| Crystal | Case | Functional | Remark | Mean optical permittivity |
|---|---|---|---|---|
| tetragonal (P42/nmc) Hf0.5Zr0.5O2 with Sn on 6.25% of the cation sites | clamped to the polar phase's (111) plane at 0% biaxial strain, in its own lowest orientation, one quasi-random Hf15Zr15Sn2O64 cell | PBEsol | not checked against measurements | 5.35 |
| monoclinic (P21/c) ZrO2 with Al on 6.25% of the cation sites, Gd on 6.25% of the cation sites and compensating vacancies on 3.12% of the O sites | stress-free, one quasi-random Zr28Al2Gd2O62 cell | r2SCAN+rVV10 | not checked against measurements | 4.71 |
| P21/c monoclinic ZrO₂ doped with Ge on 12.5% of cation sites, dopants filling adjacent cation planes in turn, planes normal to b of the polar phase | Zr₂₈Ge₄O₆₄ supercell, zero stress | HSE06 | not checked against measurements | 4.44 |
| monoclinic (P21/c) Hf₀.₅Zr₀.₅O₂ where Al and Y occupy 6.25% and 6.25% of the cation sites and compensating vacancies occupy 3.12% of the O sites | fully relaxed, single Hf₁₄Zr₁₄Al₂Y₂O₆₂ SQS | LDA | not checked against measurements | 4.92 |
| polar orthorhombic (Pca21) Hf0.5Zr0.5O2 with Al on 6.25% of the cation sites, Ce on 3.12% of the cation sites and compensating vacancies on 1.56% of the O sites | stress-free, one quasi-random Zr15Hf14Al2CeO63 cell | PBEsol | not checked against measurements | 5.34 |
| tetragonal (P42/nmc) Hf0.5Zr0.5O2 with uncompensated vacancies on 1.56% of the O sites | stress-free, one quasi-random Hf16Zr16O63 cell | PBEsol | not checked against measurements | 5.60 |
| tetragonal (P42/nmc) phase of HfO₂ doped with In on 18.8% of cation sites, with 4.69% of the O sites vacant for charge compensation | fully relaxed, single Hf₂₆In₆O₆₁ SQS | r2SCAN+rVV10 | not checked against measurements; the tetragonal cell is distorted, and is tetragonal only on average | 4.66 |
| Ge-doped m-HfO₂ (P21/c), 25 cat% Ge | fully relaxed, single Hf₂₄Ge₈O₆₄ SQS | PBEsol | not checked against measurements; the monoclinic phase is strongly distorted | 4.93 |
| P42/nmc-phase Hf₀.₅Zr₀.₅O₂ (tetragonal) | coherent with the (101) plane of the polar phase at -3% biaxial strain, in its own most stable orientation, one SQS supercell (Hf₁₆Zr₁₆O₆₄) | r²SCAN | not checked against measurements; the atoms moved further after the cell was relaxed, which leaves some stress | 4.85 |
| Ti-doped m-Hf₀.₅Zr₀.₅O₂ (P21/c), 9.38 cat% Ti | fully relaxed, single Zr₁₅Hf₁₄Ti₃O₆₄ SQS | HSE06 | not checked against measurements | 4.51 |
| monoclinic (P21/c) ZrO2 with Al on 12.5% of the cation sites and Ta on 12.5% of the cation sites | stress-free, one quasi-random Zr24Al4Ta4O64 cell | HSE06 | not checked against measurements | 4.46 |
| monoclinic (P21/c) ZrO2 with La on 6.25% of the cation sites, Y on 6.25% of the cation sites and compensating vacancies on 3.12% of the O sites | stress-free, one quasi-random Zr28La2Y2O62 cell | HSE06 | not checked against measurements | 4.40 |
| tetragonal (P42/nmc) phase of Hf₀.₅Zr₀.₅O₂ doped with Gd on 6.25% of cation sites, with 1.56% of the O sites vacant for charge compensation | coherent with the (111) plane of the polar phase at 0% biaxial strain, in its own most stable orientation, one SQS supercell (Hf₁₅Zr₁₅Gd₂O₆₃) | r2SCAN+rVV10 | not checked against measurements; the tetragonal cell is distorted, and is tetragonal only on average | 4.87 |
| tetragonal (P42/nmc) HfO2 with Nd on 18.8% of the cation sites and compensating vacancies on 4.69% of the O sites | stress-free, one quasi-random Hf26Nd6O61 cell | r2SCAN+rVV10 | not checked against measurements; the tetragonal cell is distorted, and is tetragonal only on average; nearer to cubic than to tetragonal | 4.64 |
| tetragonal (P42/nmc) HfO2 with La on 3.12% of the cation sites, Gd on 3.12% of the cation sites and compensating vacancies on 1.56% of the O sites | stress-free, one quasi-random Hf30LaGdO63 cell | r2SCAN+rVV10 | not checked against measurements; the tetragonal cell is distorted, and is tetragonal only on average | 4.71 |
| monoclinic (P21/c) Hf₀.₅Zr₀.₅O₂ where Al and Ge occupy 12.5% and 6.25% of the cation sites and compensating vacancies occupy 3.12% of the O sites | fully relaxed, single Hf₁₃Zr₁₃Al₄Ge₂O₆₂ SQS | PBEsol | not checked against measurements | 4.84 |
| tetragonal (P42/nmc) phase of ZrO₂ doped with In on 12.5% of cation sites, with 3.12% of the O sites vacant for charge compensation | fully relaxed, single Zr₂₈In₄O₆₂ SQS | r²SCAN | not checked against measurements | 4.99 |
| Ce-doped tetragonal Hf₀.₅Zr₀.₅O₂ (P42/nmc) with 6.25% of the cation sites substituted | coherent with the (001) plane of the polar phase at -2% biaxial strain, in its own most stable orientation, one SQS supercell (Hf₁₅Zr₁₅Ce₂O₆₄) | r2SCAN+rVV10 | not checked against measurements | 5.10 |
| monoclinic (P21/c) Hf0.5Zr0.5O2 with Sm on 12.5% of the cation sites and compensating vacancies on 3.12% of the O sites | stress-free, one quasi-random Hf14Zr14Sm4O62 cell | LDA | not checked against measurements | 5.02 |
| tetragonal (P42/nmc) phase of ZrO₂ doped with Gd on 12.5% of cation sites, with 3.12% of the O sites vacant for charge compensation | coherent with the (001) plane of the polar phase at -2% biaxial strain, in its own most stable orientation, one SQS supercell (Zr₂₈Gd₄O₆₂) | PBEsol | not checked against measurements | 5.43 |
| t-phase ZrO₂ (space group P42/nmc) with 6.25 cation% Al and 6.25 cation% Ta | fully relaxed, single Zr₂₈Al₂Ta₂O₆₄ SQS | LDA | not checked against measurements; the cell is held, and may deform if free | 5.49 |
| t-phase ZrO₂ (space group P42/nmc) with 3.12 cation% Sr and 6.25 cation% Ta | fully relaxed, single Zr₂₉Ta₂SrO₆₄ SQS | r²SCAN | not checked against measurements; the tetragonal cell is distorted, and is tetragonal only on average | 5.05 |
| tetragonal (P42/nmc) ZrO2 with La on 12.5% of the cation sites and compensating vacancies on 3.12% of the O sites, with the dopants clustered on neighbouring sites | Zr₂₈La₄O₆₂ supercell, zero stress | PBEsol | not checked against measurements; the tetragonal cell is distorted, and is tetragonal only on average; the atoms moved further after the cell was relaxed, which leaves some stress | 5.41 |
| Al,Ga-codoped polar orthorhombic (Pca2_1) Hf₀.₅Zr₀.₅O₂ with Al on 3.12% and Ga on 3.12% of the cation sites and compensating vacancies on 1.56% of the O sites | fully relaxed, single Hf₁₅Zr₁₅AlGaO₆₃ SQS | HSE06 | not checked against measurements | 4.47 |